Computed values

At the DFT (r2SCAN) level, monoclinic VCrCo2Si2 [P21/m] shows an incompressibility of 179 GPa.
According to the learned potential PET-MAD, at its own relaxed structure and not DFT's, monoclinic Cu2TaO4 [Cc] has a volume V after geometry optimisation with a machine-learned force field of 11.91 Å³/atom, a formation energy from a machine learning potential at its own optimized geometries of -1.795 eV/atom and an energy relative to competing phases from a machine-learning potential at its own optimized geometries of 62 meV/atom.
According to r2SCAN+U, monoclinic LiFeSi2O6 [C2] has a shear modulus μ of 32 GPa and a Young's modulus E of 78 GPa.
At the r2SCAN+rVV10 level, Bi2ZnZrO6 [Cc] shows a computed smallest direct band-gap energy Eg,dir of 3.03 eV.
At the DFT (r2SCAN) level, TmPtScO5 [P-1] (remark: 4f moments left out) shows a magnetic moment per atom of 0.00 μB per atom.
According to PBEsol+DMFT at 600 K with a fixed double counting, hexagonal BaMoO3 [P63/mmc] (double counting: fixed, bands: pbesol, kelvin: 600) has a magnetic-ion share of the DMFT DOS at the gap edge where that share is smaller (0 if gapless or if a wide band sets the gap) of 0.00 %.
At the DFT (r2SCAN) level, monoclinic Ag2MgZrO4 [P2/m] shows an enthalpy of formation of -2.18 eV/atom.
At the hybrid DFT (HSE06) level, monoclinic Ba2Sr2MnFeTa2O12 [C2/m] shows a computed smallest direct band-gap energy Eg,dir of 2.97 eV.
At the DFT-PBEsol level, V4Pd5Cu [P4/m] shows a computed bandgap energy of 0.00 eV.
At the r2SCAN+rVV10 level, orthorhombic NiHfS3 [Pnma] shows a magnetic moment per atom of 0.00 μB per atom.
At the r2SCAN+rVV10 level, trigonal BAsO3Se [P31] shows a magnetic moment per atom of 0.00 μB per atom.
At the DFT (r2SCAN) level, monoclinic Ga2ZrO5 [P21/c] shows a computed smallest direct band-gap energy Eg,dir of 3.49 eV.
At the DFT-PBEsol level, the monoclinic TlCu3Ti2S5(010) surface [P21/m] shows a surface energy σ of 0.35 J/m2.
At the DFT (r2SCAN) level, LiAg2F6 [P3] (remark: the magnetic order is undecided) shows a magnetic moment per atom of 0.04 μB per atom.
At the hybrid DFT (HSE06) level, monoclinic Rb3Fe2GaO6 [P21] shows a computed smallest direct band-gap energy Eg,dir of 4.63 eV.
At the DFT (r2SCAN) level, triclinic K2Fe2Si2O7(O2) [P-1] shows an enthalpy of formation of -2.12 eV/atom.
According to r2SCAN+rVV10, orthorhombic SnSiO4 [Pnma] has an enthalpy of formation of -2.39 eV/atom.
At the r2SCAN, with a core hole level, MnTi2N2 [P4/nmm] (element: Ti) shows an average Ti 2p3/2 binding energy (core-hole method) of 454.52 eV and a span of 2p3/2 XPS binding energies over all titanium sites of 0.62 eV.
At the r2SCAN+U level, monoclinic Cd2Mn3O8 [C2/m] (remark: the magnetic order is undecided) shows a maximum local magnetic moment of 2.67 Bohr magnetons, a Js of 0.72 T and a magnetic energy difference ΔE = E_other − EFM (lowest-energy other order) of 0.0 meV per magnetic atom.
At the r2SCAN+rVV10 level, monoclinic Zn2AlO2(AsO4) [Cm] shows a V/N of 10.2 Å³/atom.
At the r2SCAN+U level, monoclinic RbCoO2 [C2/c] shows an enthalpy of formation of -1.37 eV/atom.
According to hybrid DFT (HSE06), Re2PCl13 [P21/m] has a computed smallest direct band-gap energy Eg,dir of 2.78 eV.
At the diffusion Monte Carlo on cohesion (with LDA's fixed nodes, against r2SCAN) level, SrCa(CO3)2 [R-3] shows a diffusion Monte Carlo correction to the cohesive energy of -0.07 eV/atom.
At the DD-r2SCANH with spin-orbit coupling level, rhombohedral Ag3VO4 [R3m] shows a computed bandgap energy of 2.62 eV.
At the DFT (r2SCAN) level, tetragonal ScTa3V2Fe12 [I-4m2] shows an enthalpy of formation of -0.05 eV/atom.
According to r2SCAN+U, rhombohedral Ni3NbO6 [R3] has a mass density of 5.94 g/cm³, an energy relative to competing phases of 71 meV/atom and a DOS at the Fermi level of 0.26 per eV per atom.
According to the RPA on formation and cohesion (on r2SCAN's orbitals), ScZrTa3Os5 [R3m] has an E_coh (RPA) of 8.16 eV/atom.
According to DFT (r2SCAN), Sc4ZrN2 [P-3m1] has a V/N of 16.9 Å³/atom.
At the DFT-PBEsol level, Mn2C [Pnnm] shows an incompressibility of 235 GPa.
At the r2SCAN+rVV10 level, orthorhombic Ga2S3 [Cmc21] (ISPIN = 1) shows an enthalpy of formation of -0.81 eV/atom. Experiment gives Ga2S3 (Cc) a formation enthalpy of -1.065 eV/atom (298 K).
According to DFT (r2SCAN), monoclinic Y2TiO5 [P21/c] has a magnetic moment per atom of 0.00 μB per atom.
At the PBEsol+DMFT at 600 K with a fixed double counting level, MnP-type PdSi [Pnma] shows a magnetic-ion share of the DMFT DOS at the gap edge where that share is smaller (0 if gapless or if a wide band sets the gap) of 0.00 %.